Computed values

Ra₂LiIO₆ [#225] by r²SCAN -> V_zz at the Li nucleus 0.00 ×10²¹ V/m², V_zz at the Ra nucleus 0.00 ×10²¹ V/m², V_zz at the I nucleus 0.00 ×10²¹ V/m², V_zz at the O nucleus 14.5 ×10²¹ V/m², η_Q(O) 0.00, absolute value of eQV_zz/h at the oxygen nucleus 8.98 MHz